DFT results

At the r2SCAN+D3(BJ) level, Zr2TiS3H3I3 in Cm shows a mean distance between the iodine site and the 6 closest atoms of 2.905 Å.